First-principles data

Calculations on tetragonal Sr₂Ir₃PtSi₄ (#115) with r2SCAN yield a reflectance at a wavelength of 450 nm of 47 %, a reflectance at a wavelength of 550 nm of 49 %, a reflectance at a wavelength of 633 nm of 64 % and a reflectance at a wavelength of 650 nm of 66 %.
Calculations on TiCrRhZn (F-43m) with r2SCAN yield a C_abs/V of a small sphere in water (400–700 nm) of 10 μm²/μm³ and a C_abs/V of a small sphere in water (700–1350 nm) of 2.5 μm²/μm³.